Computed values

Crystal & Symmetry & System & Functional & Remark & Result \\
\hline
skutterudite NiSb$_{3}$ & - & biaxial ε$_{∥}$ = -1%, (110) plane & MACE-MPA-0 (machine-learned potential) & - & energy relative to the unstrained structure 2.121 meV/atom; mean in-plane stress (negative in compression) -1.396 GPa \\
willemite-II silicon nitride & - & biaxial ε$_{∥}$ = +1%, (001) plane & PBE & - & energy relative to the unstrained structure 2.160 meV/atom; mean in-plane stress (negative in compression) 3.669 GPa \\
orthorhombic In$_{3}$GaSb$_{4}$ & No. 38 & +3.6% strain along the [010] axis, no transverse cell relaxation & SevenNet-l3i5 (machine-learned potential) & - & energy relative to the unstrained structure 7.313 meV/atom; uniaxial stress (tension positive) 1.827 GPa \\
monoclinic Rb$_{2}$GeSe$_{3}$ & No. 12 & under uniaxial strain of -1.6% in the [001] direction & CHGNet 0.3.0 (machine-learned potential) & - & energy relative to the unstrained structure 0.209 meV/atom; uniaxial stress (tension positive) -0.114 GPa \\
zeta′-SnAu$_{5}$ & - & biaxial ε$_{∥}$ = +0.8%, (10$\bar{1}$0) plane & LDA & doubtful & energy relative to the unstrained structure 1.260 meV/atom \\
Pt2GeSi & Pmn21 & +1.5% biaxial strain in the (010) plane & PET-MAD-S 1.6 (machine-learned potential) & - & energy relative to the unstrained structure 4.048 meV/atom; mean in-plane stress (negative in compression) 2.579 GPa \\
grattarolaite (Fe$_{3}$PO$_{7}$) & No. 160 & biaxial ε$_{∥}$ = -0.75%, (0001) plane & PET-OMat-S (machine-learned potential) & not the ground state & energy relative to the unstrained structure 0.683 meV/atom; mean in-plane stress (negative in compression) -1.235 GPa \\
rhombohedral Ga$_{3}$NO$_{3}$ & No. 166 & under uniaxial strain of +2% in the [11$\bar{2}$0] direction & GFN1-xTB (tight binding) & - & energy relative to the unstrained structure 2.310 meV/atom; uniaxial stress (tension positive) 3.229 GPa \\
hexagonal Sn$_{2}$Cu$_{3}$Ag$_{3}$ & No. 187 & under uniaxial strain of -1.2% in the [1$\bar{1}$00] direction & MACE-MPA-0 (machine-learned potential) & - & energy relative to the unstrained structure 0.397 meV/atom; uniaxial stress (tension positive) -0.633 GPa \\
zinc-blende hafnium carbide & - & +2.4% strain along the [111] axis, no transverse cell relaxation & rev-vdW-DF2 & - & energy relative to the unstrained structure 6.996 meV/atom; uniaxial stress (tension positive) 6.011 GPa \\
monoclinic Cd$_{6}$SSe$_{2}$Te$_{3}$ & No. 8 & -2.25% biaxial strain parallel to (001), zero out-of-plane strain & PBE & - & energy relative to the unstrained structure 9.921 meV/atom; mean in-plane stress (negative in compression) -2.226 GPa \\
tetragonal Al$_{2}$GaScP$_{4}$ & No. 123 & biaxial ε$_{∥}$ = +3%, (001) plane & MACE-MPA-0 (machine-learned potential) & - & energy relative to the unstrained structure 18.15 meV/atom; mean in-plane stress (negative in compression) 5.100 GPa \\
GaAl2N3 & P3m1 & -1% biaxial strain in the (11-20) plane & PET-OMat-S (machine-learned potential) & - & energy relative to the unstrained structure 2.953 meV/atom; mean in-plane stress (negative in compression) -4.301 GPa \\
monoclinic Y$_{4}$AsO$_{4}$Cl & No. 10 & under uniaxial strain of -0.5% in the [010] direction & PBE & - & energy relative to the unstrained structure 0.193 meV/atom; uniaxial stress (tension positive) -0.680 GPa \\
orthorhombic MoW$_{2}$O$_{9}$ & No. 65 & +4.5% biaxial strain parallel to (001), zero out-of-plane strain & PET-OMat-S (machine-learned potential) & - & energy relative to the unstrained structure 76.67 meV/atom; mean in-plane stress (negative in compression) 16.02 GPa \\
TiGe2O6 & C2 & +2.25% biaxial strain in the (001) plane, other dimensions held & PBEsol & - & energy relative to the unstrained structure 1.898 meV/atom; mean in-plane stress (negative in compression) 1.124 GPa \\
Pb5Zr3Ti2O15 & Cm & +2% uniaxial strain along [100] & PET-OMAD-S (machine-learned potential) & - & energy relative to the unstrained structure 1.095 meV/atom; uniaxial stress (tension positive) 1.173 GPa \\
In2AlAsSb2 & F222 & -1.5% biaxial strain in the (001) plane & PBEsol & doubtful & energy relative to the unstrained structure 3.893 meV/atom \\
wurtzite ZnSe & P63mc & -0.75% biaxial strain in the (0001) plane & rSCAN & - & energy relative to the unstrained structure 1.403 meV/atom; mean in-plane stress (negative in compression) -1.066 GPa \\
AlBN2 & P-4m2 & -1% biaxial strain in the (110) plane & MACE-MPA-0 (machine-learned potential) & - & energy relative to the unstrained structure 1.641 meV/atom; mean in-plane stress (negative in compression) -3.307 GPa \\
monoclinic AgLiNa$_{6}$S$_{4}$ & No. 12 & biaxial ε$_{∥}$ = +1%, (010) plane & PET-OMat-S (machine-learned potential) & - & energy relative to the unstrained structure 0.807 meV/atom; mean in-plane stress (negative in compression) 0.540 GPa \\
orthorhombic SnHf$_{3}$O$_{8}$ & No. 38 & under uniaxial strain of -1.5% in the [001] direction & PBE & - & energy relative to the unstrained structure 2.164 meV/atom; uniaxial stress (tension positive) -3.776 GPa \\
monoclinic SnGeSi$_{4}$N$_{8}$ & No. 6 & biaxial ε$_{∥}$ = -0.5%, (001) plane & MACE-MPA-0 (machine-learned potential) & - & energy relative to the unstrained structure 0.611 meV/atom; mean in-plane stress (negative in compression) -1.632 GPa \\
MoSSe & P-6m2 & +2.25% shear strain between [11-20] and [1-100] & GFN1-xTB (tight binding) & - & energy relative to the unstrained structure 1.527 meV/atom; shearing stress (τ) 1.144 GPa \\
trigonal PdCo & No. 156 & biaxial ε$_{∥}$ = +1%, (11$\bar{2}$0) plane & SevenNet-0 (machine-learned potential) & - & energy relative to the unstrained structure 2.027 meV/atom; mean in-plane stress (negative in compression) 2.401 GPa \\
cubic SrTiO3 & Pm-3m & +0.8% biaxial strain in the (110) plane & rigid-ion Morse (force field) & - & energy relative to the unstrained structure 1.675 meV/atom; mean in-plane stress (negative in compression) 2.746 GPa \\
orthorhombic Zr$_{2}$SrBaO$_{6}$ & No. 63 & biaxial ε$_{∥}$ = +1.6%, (001) plane & PBE & - & energy relative to the unstrained structure 6.618 meV/atom; mean in-plane stress (negative in compression) 4.568 GPa \\
orthorhombic NbTaO$_{5}$ & No. 31 & biaxial ε$_{∥}$ = -3%, (001) plane & SevenNet-0 (machine-learned potential) & - & energy relative to the unstrained structure 22.06 meV/atom; mean in-plane stress (negative in compression) -8.198 GPa \\
monoclinic Al$_{2}$ScN$_{3}$ & No. 8 & +2.4% strain along the [100] axis, no transverse cell relaxation & PBE & - & energy relative to the unstrained structure 5.205 meV/atom; uniaxial stress (tension positive) 5.965 GPa \\
orthorhombic GaB$_{5}$As$_{6}$ & No. 25 & under uniaxial strain of -3% in the [001] direction & r2SCAN+D3(BJ) & - & energy relative to the unstrained structure 9.227 meV/atom; uniaxial stress (tension positive) -6.474 GPa \\
orthorhombic titanium monoboride (TiB) & No. 62 & biaxial ε$_{∥}$ = +1.6%, (001) plane & PET-OMAD-S (machine-learned potential) & - & energy relative to the unstrained structure 7.543 meV/atom; mean in-plane stress (negative in compression) 7.068 GPa \\
rhombohedral SnSi$_{4}$C$_{5}$ & No. 160 & biaxial ε$_{∥}$ = +0.75%, (10$\bar{1}$0) plane & PET-MAD-S 1.6 (machine-learned potential) & - & energy relative to the unstrained structure 1.889 meV/atom; mean in-plane stress (negative in compression) 3.478 GPa \\